rev-vdW-DF2 run on reaction Mo(N(CH3)2)(NH2)* + H* → Mo(NH2)* + HN(CH3)2* on Mo/N-terminated β-Mo2N(001) (remark: the saddle is only one stage's, and another may be higher; DFT didn't follow the whole path) finished: r(Mo···N) of the scissile bond in the transition structure = 2.69 Å, r(N···H) of the newly forming bond in the transition structure = 1.04 Å, modulus of the imaginary harmonic frequency of the transition structure on a rigid slab = 118 cm-1, net adsorbate charge at the transition state from Bader analysis = -0.09 e, zero-point energy correction to the forward activation energy = 0.15 eV
rev-vdW-DF2 run on elementary step Mo(CO)₂(NO)* + * → Mo(CO)₂* + NO* on Mo(111) finished: r(Mo···N) of the scissile bond in the transition structure = 2.64 Å, modulus of the imaginary harmonic frequency of the transition structure on a rigid slab = 64 cm-1, net adsorbate charge at the transition state from Bader analysis = -2.60 e, zero-point energy correction to the forward activation energy = 0.00 eV